formula	symmetry	case	measured	theory	remark	result
In7AlP8	No. 216	-	-	r2SCAN and r2SCAN+rVV10	-	optical permittivity ε_opt 9.20; ε_ion 2.80; RI 3.03; birefringence δ 0.000; below-gap reflectance 0.254; electronic dipole polarizability 69.3 Å³ per formula unit
Ag5BiF8	I-4	-	-	r2SCAN	-	electron Fröhlich parameter αe 6.56; mean energy of the longitudinal polar phonons 35 meV
Rb2PdF4	No. 123	-	-	r2SCAN	-	Rb RMS displacement per axis at 298 K 0.151 Å; Pd RMS displacement per axis at 298 K 0.121 Å; F RMS displacement per axis at 298 K 0.150 Å
scheelite-type BaWO4	No. 88	hole carriers	-	r2SCAN+SOC	The holes are so heavy that they may hop rather than move in bands, which the calculation assumes	S (900 K, doping 1e+18 cm⁻³) 869 μV K⁻¹; S (900 K, doping 1e+19 cm⁻³) 671 μV K⁻¹; S (900 K, doping 1e+20 cm⁻³) 472 μV K⁻¹; S (900 K, doping 1e+21 cm⁻³) 274 μV K⁻¹
Li3BP2O8	No. 2	at 300 kelvin	-	r2SCAN	-	cubic force at classical thermal amplitudes (% of harmonic) 13; percentage share of four-phonon interactions in the scattering of heat-conducting phonons 14; percentage contribution of tunneling to thermal conductivity 20
Hg(IO3)2	No. 4	-	-	r2SCAN+rVV10 and r2SCAN	signs depend on the cell's orientation	piezoelectric modulus e14 -0.04 C/m²; piezoelectric modulus e16 0.05 C/m²; piezoelectric modulus e21 0.64 C/m²; piezoelectric modulus e22 0.59 C/m²; piezoelectric modulus e23 0.35 C/m²; piezoelectric modulus e25 -0.15 C/m²
IrGeP	No. 31	hole carriers	-	HSE06+SOC	-	S (900 K, doping 1e+18 cm⁻³) 176 μV K⁻¹; S (900 K, doping 1e+19 cm⁻³) 359 μV K⁻¹; S (900 K, doping 1e+20 cm⁻³) 292 μV K⁻¹; S (900 K, doping 1e+21 cm⁻³) 160 μV K⁻¹
MgZnS2	Pna21	at 600 K	-	r2SCAN	-	lattice thermal conductivity κL 5.8 W/(m·K); monoisotopic lattice thermal conductivity 5.8 W/(m·K); κ_lat (grain size 100 nm) 3.3 W/(m·K); lattice thermal diffusivity (D_lat) 3.0 mm²/s; CV/V 1.90 MJ/(m³ K); Cv-weighted anharmonic phonon linewidth as % of frequency 2.6
BiTiSbO6	No. 149	-	-	HSE06	-	optical permittivity ε_opt 4.99; RI 2.23; birefringence δ 0.064; below-gap reflectance 0.146; electronic dipole polarizability 16.0 Å³ per formula unit
ordered Hg0.5Cd0.5Se0.5S0.5	No. 160	-	-	r2SCAN+rVV10	-	vibrational free energy at 50 K 23 meV per atom; vibrational free energy at 100 K 14 meV per atom; vibrational free energy at 200 K -15 meV per atom; vibrational free energy at 298 K -56 meV per atom; vibrational free energy at 600 K -224 meV per atom; vibrational free energy at 1000 K -507 meV per atom
AgCrSe2	R3m	-	-	r2SCAN	-	average on-site IFC (Ag) 42 N/m; average on-site IFC (Cr) 159 N/m; average on-site IFC (Se) 126 N/m
ZnBe2Se3	No. 9	mobile electrons	-	HSE06+SOC	-	S (900 K, doping 1e+18 cm⁻³) -606 μV K⁻¹; S (900 K, doping 1e+19 cm⁻³) -410 μV K⁻¹; S (900 K, doping 1e+20 cm⁻³) -225 μV K⁻¹; S (900 K, doping 1e+21 cm⁻³) -80 μV K⁻¹
MnCoGe	No. 156	-	-	r2SCAN	-	phonon cut-off frequency ν_max 302 cm⁻¹; average phonon frequency 183 cm⁻¹; Debye temperature from the mean lattice vibrational frequency 351 K; largest phonon DOS gap 0 cm⁻¹; zero-point vibrational energy 34.0 meV per atom; constant-volume specific heat (Cv, 298 K) 0.373 kJ/(kg K)
Sc2MgRh4Ga	No. 123	-	-	r2SCAN	-	ρ (I ∥ a) at 300 K 7.8 micro-ohm cm; c-axis resistivity at 300 K 7.8 micro-ohm cm
half-Heusler YPdSb	No. 216	-	-	r2SCAN	signs depend on the cell's orientation	piezoelectric modulus e14 0.33 C/m²
Bi2Sn5S8	P-3m1	holes	-	r2SCAN+SOC	The undoped crystal's own electrons and holes change the coefficient by 10 μV/K or more up to 10²⁰ per cm³ at 300 K, up to 10²⁰ at 600 K and up to 10²⁰ at 900 K, and the second set's often at heavier doping and lower temperature too. Those values hang on the overlap, and on giving electrons and holes the same relaxation time. r2SCAN can close a real gap. HSE06 gives these bands no gap	S (900 K, doping 1e+18 cm⁻³) 46 μV K⁻¹; S (900 K, doping 1e+19 cm⁻³) 47 μV K⁻¹; S (900 K, doping 1e+20 cm⁻³) 59 μV K⁻¹; S (900 K, doping 1e+21 cm⁻³) 64 μV K⁻¹
MgWO4	No. 15	at 600 kelvin	-	r2SCAN+rVV10	-	upper cut-off frequency enclosing 50% of the integrated spectral thermal conductivity κ(ω) 62 cm⁻¹; upper cut-off frequency enclosing 90% of the integrated spectral thermal conductivity κ(ω) 401 cm⁻¹
Sr2ZnO3	Pnma	at 300 K	-	r2SCAN	-	κ_lat (a axis) 3.9 W/(m·K); b-direction phonon thermal conductivity kph 5.4 W/(m·K); κph ∥ c 3.1 W/(m·K)
K2Sn(OH)6	No. 148	mobile electrons	-	r2SCAN+SOC	-	S (900 K, doping 1e+18 cm⁻³) -530 μV K⁻¹; S (900 K, doping 1e+19 cm⁻³) -333 μV K⁻¹; S (900 K, doping 1e+20 cm⁻³) -152 μV K⁻¹
Y2CrO6	I-42m	-	-	r2SCAN	signs depend on the cell's orientation	lattice contribution to the linear electro-optic coefficient r63 1.88 pm/V; lattice contribution to the linear electro-optic coefficient r41 1.55 pm/V
NiScF5	No. 15	at 300 kelvin	-	r2SCAN+U	-	median velocity of phonons carrying heat along the best-conducting direction 3.3 km s⁻¹; median relaxation time of heat-carrying phonons along the highest-κ direction 2.0 ps
B11 TiAu	-	-	-	PBEsol+SOC	-	ħω_p 3.9 eV; Fermi velocity vF (rms) 0.43 ×10⁶ m/s; sum of the spin-up and spin-down DOS at the Fermi energy 0.52 per eV per atom; total e–ph coupling constant 0.24; transport electron-phonon coupling constant 0.24; phonon energy ħω where cumulative λtr(ω) reaches λtr/2 14 meV
In2AlAs3	No. 119	mobile electrons	-	HSE06+SOC	-	peak τ-scaled power factor σS²/τ at 300 K 1.0 ×10¹⁰ W/(m K² s); peak τ-scaled power factor σS²/τ at 600 K 2.8 ×10¹⁰ W/(m K² s); peak τ-scaled power factor σS²/τ at 900 K 6.8 ×10¹⁰ W/(m K² s)
Bi2Te3	No. 160	mobile electrons	-	HSE06+SOC	-	S (900 K, doping 1e+18 cm⁻³) -71 μV K⁻¹; S (900 K, doping 1e+19 cm⁻³) -106 μV K⁻¹; S (900 K, doping 1e+20 cm⁻³) -132 μV K⁻¹
CoMnCr2O6	No. 146	-	-	r2SCAN+U and HSE06	-	highest LO frequency of the IR-active modes 699 cm⁻¹
Co(IO3)2	No. 4	-	-	r2SCAN	-	average on-site IFC (Co) 162 N/m; average on-site IFC (I) 580 N/m; average on-site IFC (O) 205 N/m
BaGa2SiS6	P1	-	-	r2SCAN	-	maximum thickness-shear-mode (TSM) coupling coefficient k² 4.5 %; maximum e31,f of a clamped film 0.36 C/m²; highest piezoelectric harvester figure of merit 1.2 GPa
CaCu3Ga2Sb2O12	No. 201	at 300 kelvin	-	r2SCAN	-	cubic force at classical thermal amplitudes (% of harmonic) 14; percentage share of four-phonon interactions in the scattering of heat-conducting phonons 5; percentage contribution of tunneling to thermal conductivity 9
ZnRe2O8	No. 164	mobile electrons	-	r2SCAN+SOC	The electrons are so heavy that they may hop rather than move in bands, which the calculation assumes	peak τ-scaled power factor σS²/τ at 300 K 13 ×10¹⁰ W/(m K² s); peak τ-scaled power factor σS²/τ at 600 K 14 ×10¹⁰ W/(m K² s); peak τ-scaled power factor σS²/τ at 900 K 13 ×10¹⁰ W/(m K² s)
ordered Cd0.5Zn0.5SiP2	No. 82	at 600 kelvin	-	r2SCAN	-	upper cut-off frequency enclosing 50% of the integrated spectral thermal conductivity κ(ω) 43 cm⁻¹; upper cut-off frequency enclosing 90% of the integrated spectral thermal conductivity κ(ω) 104 cm⁻¹
cinnabar-type HgSe	P3221	-	HgSe (F-43m): refractive index 3.46 (at 589 nm); HgSe (zincblende, F-43m): electronic permittivity 15.9	r2SCAN and r2SCAN+rVV10	-	optical permittivity ε_opt 10.1; ε_ion 12.9; RI 3.18; birefringence δ 0.382; below-gap reflectance 0.272; electronic dipole polarizability 9.38 Å³ per formula unit
ScCrTeO6	No. 163	-	-	r2SCAN+U	without LO-TO splitting	highest Γ-point phonon frequency 749 cm⁻¹